DFT results

crystal & case & method & remark & result \\
\hline
a free-standing (100) film of 6 cation layers cut from polar orthorhombic (Pca21) ZrO2 & polar axis c, 1×2 cell, bare, doped with 1 Al for Zr and 1 F for O per 51 Å² cell, dopants in the second cation layer & one-shot HSE06 on r2SCAN+rVV10 orbitals and geometries & not checked against measurements & Al solution energy with corundum Al2O3 and HF as sources and monoclinic ZrO$_{2}$ and H$_{2}$O as sinks -0.657 eV per Al \\
a free-standing (101) film of 6 cation layers cut from anatase (I41/amd) TiO2 & 2×1 cell, bare, doped with 1 Al for Ti and 1 F for O per 39 Å² cell, dopants in the second cation layer & r2SCAN+rVV10 & not checked against measurements & solution energy (taking up corundum and HF and giving off rutile TiO2 and H2O) -0.442 eV per Al; change in vacuum-level offset upon doping (face nearer the dopants minus far face) 0.07 eV \\
slab model of the monoclinic HfO$_{2}$ (001) surface (P21/c, free-standing, 6 cation layers) & 2×1 cell, bare, doped with 1 Al for Hf and 1 F for O per 53 Å² cell, dopants in the second cation layer & one-shot HSE06 on r2SCAN+rVV10 orbitals and geometries & not checked against measurements & Al solution energy with corundum Al2O3 and HF as sources and monoclinic HfO$_{2}$ and H$_{2}$O as sinks -0.006 eV per Al \\